{"formula": "SrGa2Te4", "sg": "Cccm", "xc": "MACE-MPA-0 (machine-learned potential)", "formation energy [eV/atom]": -0.79}
{"formula": "hafnium silicide Hf₃Si₂", "sg": "P4/mbm, No. 127", "case": "(1 0 1) face, 4.8 Å film", "xc": "DFT-PBEsol", "surface energy [J/m2]": 2.54}
{"formula": "RbLiZnSe2", "sg": "I-4m2", "case": "neutral Zn-on-Li antisite, 25-atom cell, from the pure elements", "xc": "DFT-HSE06", "remark": "doubtful: it includes the strain energy of another functional's geometry", "formation energy [eV]": 3.10}
{"formula": "copper gold oxide CuAuO₂", "sg": "P6₃/mmc, No. 194", "case": "(101̄0) face, 12.9 Å film", "xc": "DFT-HSE06", "net magnetic moment [μB/atom]": 0.31}
{"formula": "CdGeO₄Zn", "sg": "I2₁2₁2₁, No. 24", "case": "neutral point defect V_Ge, 28-atom cell, from the pure elements", "xc": "DFT-r2SCAN", "formation energy [eV]": 10.42}
{"formula": "magnesium mercury zinc telluride MgHgZnTe₃", "sg": "Cm, No. 8", "xc": "SevenNet-0 (machine-learned potential)", "volume [Å³/atom]": 33.5}
{"formula": "Cu11In9", "sg": "P2/m", "xc": "DFT-HSE06", "density of states within about 0.4 eV of the Fermi level [states/eV per atom]": 0.219}
{"formula": "FePd9Ag2", "sg": "P4/mmm", "case": "neutral H interstitial, 24-atom cell, from the pure elements", "xc": "PET-OMat-S (machine-learned potential)", "formation energy [eV]": -0.23}
{"formula": "Cs5F4Cl", "sg": "C2/m", "case": "neutral H interstitial, 30-atom cell, from the pure elements", "xc": "DFT (LDA)", "remark": "doubtful: it includes the strain energy of another functional's geometry", "formation energy [eV]": 2.60}
{"formula": "Nb2W3Mo4", "sg": "P-3m1", "xc": "vdW-DF3-opt2", "remark": "doubtful: it includes the strain energy of another functional's geometry", "formation energy [eV/atom]": -0.09}
{"formula": "Ba₃Sr₂Pd intermetallic", "sg": "Immm, No. 71", "xc": "DFT-r2SCAN", "density of states within about 0.4 eV of the Fermi level [states/eV per atom]": 0.998}
{"formula": "Hf₆RhSn₂ intermetallic", "sg": "P6̄2m, No. 189", "xc": "N12", "density of states within about 0.4 eV of the Fermi level [states/eV per atom]": 0.794}
{"formula": "La4MnOS6", "sg": "P63mc", "case": "F substituting for O, 1 in 4", "xc": "DFT-r2SCAN", "remark": "not the ground state", "lattice constant a [Å]": 9.512, "lattice constant c [Å]": 6.854, "mean distance from the doped site to its 4 nearest neighbours [Å]": 2.498, "change in volume per atom [%]": -0.144}
{"formula": "GeMoSi₃W", "sg": "P4/mmm, No. 123", "case": "point defect Nb_W (next to 2 Ge and 8 Si), 1 in 8", "xc": "r2SCAN+rVV10", "density of states within about 0.4 eV of the Fermi level [states/eV per atom]": 0.163}
{"formula": "calcium iridium nickel germanide Ca₂Ir₃NiGe₄", "sg": "C222, No. 21", "case": "point defect Sn_Ge (site 1 of 3), 1 in 12", "xc": "MS2", "remark": "doubtful: it includes the strain energy of another functional's geometry", "substitution energy [eV]": 0.45}
{"formula": "Ba₄LiO₁₂Sb₃", "sg": "Im3̄m, No. 229", "case": "point defect Sr_Ba, 1 in 8", "xc": "DFT-PBEsol", "substitution energy [eV]": 0.16}
{"formula": "Sr2ScNbO6", "sg": "P21/c", "case": "Cl substituting for O (site 2 of 3), 1 in 24", "xc": "DFT-PBEsol", "theoretical gap between filled and empty levels [eV]": 0.000}
{"formula": "tantalum chromium sulfide TaCr₂S₆", "sg": "P3̄1m, No. 162", "xc": "r2SCAN+D3(BJ)", "volume [Å³/atom]": 18.6}
{"formula": "manganese iron boride MnFeB₂", "sg": "Amm2, No. 38", "xc": "DFT-PBEsol", "formation energy [eV/atom]": -0.51}
{"formula": "BaZnSn intermetallic", "sg": "P6₃/mmc, No. 194", "case": "(112̄0) face, 7.0 Å film", "xc": "DFT-r2SCAN", "surface energy [J/m2]": 0.78}
{"formula": "YbGa₂Al₂ intermetallic", "sg": "I4/mmm, No. 139", "case": "(1 0 0) face, 4.1 Å film", "xc": "DFT-r2SCAN", "work function [eV]": 4.23}
{"formula": "vanadium tungsten silicide V₂WSi₆", "sg": "C222, No. 21", "case": "neutral point defect W_V, 36-atom cell", "xc": "DFT-HSE06", "density of states within about 0.4 eV of the Fermi level [states/eV per atom]": 0.259}
{"formula": "Mg₄HfAg₅ intermetallic", "sg": "P4/mmm, No. 123", "xc": "SevenNet-l3i5 (machine-learned potential)", "shear modulus (Hill average) [GPa]": 18.07, "Young's modulus (Hill average) [GPa]": 50.11, "elastic constant C11 [GPa]": 86.02, "elastic constant C12 [GPa]": 68.74, "elastic constant C13 [GPa]": 67.88, "elastic constant C33 [GPa]": 83.01}
{"formula": "AlAsIn₃P₃", "sg": "Pmm2, No. 25", "case": "point defect Te_As, 1 in 4", "xc": "DFT-HSE06", "theoretical widest gap near the Fermi level [eV]": 1.304, "theoretical gap between filled and empty levels [eV]": 0.000}